Simulation summary

compound & case & functional & remark & result \\
\hline
otherwise H-covered Si(110) & reaction Si3H8(g) → SiH(SiH3)2* + H* (dissociative adsorption) at two bonded surface atoms (bare Si and bare Si), 1.25 nm² cell & HSE06-D3(BJ)//r2SCAN+rVV10 with a CCSD(T) cluster correction & r2SCAN+rVV10 missed its lab check on barriers & activation barrier (from the adsorbed state) 0.45 eV; transition-state energy (relative to the separated reactants) -0.21 eV; reverse barrier 2.46 eV; overall barrier (largest rise from any state to a later one) 0.45 eV \\
Cl-Ge(100) surface (2×1, 1 Cl on each dimer atom) & etch step (*Ge)2(*GeCl)GeCl + HF(g) → (*Ge)2GeClF + *GeHCl (HF breaking the Ge-Ge dimer bond), supercell cross-section 1.28 nm² & HSE06-D3(BJ)//r2SCAN+rVV10 with a ωB97M-V cluster correction & r2SCAN+rVV10 missed its lab check on barriers & activation barrier (from the adsorbed state) 1.57 eV; transition-state energy (relative to the separated reactants) 1.38 eV; reverse barrier 1.07 eV; overall barrier (largest rise from any state to a later one) 1.57 eV \\
hydroxylated α-cristobalite SiO2(101) with 4.9 single silanols per nm² & reaction O-GaMe2* → O-Ga(CH2)* + CH4 (hydrogen transfer between ligands; following O-H* + GaMe3 → O-GaMe2* + CH4; the grafted Ga is bonded to one O and one OH of the surface), periodic surface cell, 1.63 nm² & RPBE//r2SCAN+rVV10 & not checked against measurements; a lower path may exist & activation barrier 3.55 eV \\
β-Si3N4(10-10) with surface group densities of 4.5 nm⁻² for NH2 and 4.5 nm⁻² for NH & etch step (*N)3Si(NH2) + HF(g) + HF(g) → (*N)2SiF(NH2) + *NH + HF(g) (HF breaking the Si-N back bond, with a second HF as the proton's relay), supercell cross-section 1.32 nm² & r2SCAN+rVV10 & this method missed its lab check on barriers; a higher saddle may lie on the way; a lower adsorbed state, with the proton already passed, may exist; a lower path may exist; a proton is already shared or passed in the adsorbed state; the saddle covers only a later part of the step & activation barrier (from the adsorbed state) 2.02 eV \\
(100)-(2×1) Si0.5Ge0.5 with one H on each dimer atom & etch step H2O2(g) → H2O (near the surface, with no covalent bond to it) + O (on its neighbour Ge and the site's own Si), with the surface's Ge-Si parted (the first reaction of H2O2 near the Si-Ge dimer bond of (*Ge)2(*GeH)SiH), bonded neighbors of one Si in the initial state: H (1.49 Å), Ge (2.38 Å), Ge (2.39 Å), Ge (2.44 Å), lateral cell area 1.22 nm² & rev-vdW-DF2//r2SCAN+rVV10 & r2SCAN+rVV10 missed its lab check on barriers; another bond may react more easily; one random arrangement of the alloy & activation barrier (from the adsorbed state) 0.51 eV; transition-state energy (relative to the separated reactants) 0.29 eV; reverse barrier 4.23 eV; overall barrier (largest rise from any state to a later one) 0.51 eV \\
amorphous SrTiO3 & reaction Sr-O + H2O → Sr-OH + H-O of one molecule with one Sr-O bond, at one 2.63 Å bond picked for a low transition state, with the attacked Sr bonded to 7 O, and the leaving O to 1 Ti and 3 Sr at angles of 90°, 118° and 145° to the bond & rev-vdW-DF2 on r2SCAN+rVV10 geometries & barely checked against measurements; a learned potential made the glass; other bonds change too; probably about 0.2 eV too low, to judge by coupled cluster on molecules; the search is unsure in glasses with a metal; next to no barrier is left with zero-point energy; the attacked bond doesn't fully break & activation barrier (from the molecule's lowest state beside the bond) 0.04 eV \\
amorphous Ta2O5 with 4.7 OH per nm², carrying the product of O-H* + Ru(EtCp)2 → O-Ru(EtCp)* + EtCpH & reaction Ru(EtCp)* + H2 → RuH* + EtCpH, 1.27 nm² cell & r2SCAN+rVV10 & not checked against measurements; a lower path may exist; one patch of a glass that a learned potential made; the adsorbed molecule has a nearly broken bond; the saddle covers only part of the step; the slab has a lower form & activation barrier (from the adsorbed state) 1.35 eV \\
hydroxylated α-Al2O3(0001) surface (15.3 bridging OH nm⁻²) & reaction O-AlMe(OiPr)* + H2O → O-Al(OH)(OiPr)* + CH4 (co-reactant's ligand exchange; following O-H* + AlMe2(OiPr) → O-AlMe(OiPr)* + CH4; the grafted Al is bonded to one O and one OH of the surface), periodic surface cell, 1.37 nm² & r2SCAN+rVV10 & this method missed its lab check on barriers & activation barrier (from the adsorbed state) 0.72 eV; transition-state energy (relative to the separated reactants) -0.12 eV; reverse barrier (from the adsorbed products) 1.69 eV \\